Computed values

monoclinic CdHgZn2S4 (Cm), uniaxially strained by +1.5% along [010] by Stillinger-Weber (force field) -> volume 22.4 Å³/atom
MgCdSSe (Pmm2), at 1 GPa by vdW-DF-cx -> volume 25.5 Å³/atom
Pb5Ge2Si3 (Imm2) by PET-MAD-S 1.6 (machine-learned potential) (remark: doubtful: it relaxed to a cell whose proportions differ from the given one's by over 8%) -> volume 30.4 Å³/atom
tetragonal Ru3Co2Al5 (P4/mmm) by MACE-MPA-0 (machine-learned potential) -> volume 12.9 Å³/atom
trigonal CaRhPtO6 (P312) by r2SCAN+rVV10 -> volume 12.6 Å³/atom
monoclinic TaNbAs4 (Cm) by WC -> volume 17.8 Å³/atom
rhombohedral K2TlAsI6 (R3) by r2SCAN+D4 -> volume 43.3 Å³/atom
orthorhombic Cs2Pd3Se4 (Fmmm) by HSE06 -> volume 30.2 Å³/atom
orthorhombic Sb4O4TeS (Cmmm) by PBEsol -> volume 17.1 Å³/atom
Ga4Al2N3P3 (P3m1) by r²SCAN -> volume 15.2 Å³/atom
trigonal PbHg5S2Te4 (P3m1) by r²SCAN -> volume 33.8 Å³/atom
Y3GaAlN5 (I4mm) by PET-OMat-S (machine-learned potential) -> volume 13.2 Å³/atom
Ga3Al3B2Sb8 (R3m) by r²SCAN -> volume 26.4 Å³/atom
TiGeP2O (Cc) by LAK -> volume 22.3 Å³/atom
cubic CdSiF6 (Fm-3m), under 16 GPa by rSCAN -> volume 13.1 Å³/atom
orthorhombic SrCu2O3 (Pmmn), uniaxially strained by -0.5% along [001] by r²SCAN -> volume 13.1 Å³/atom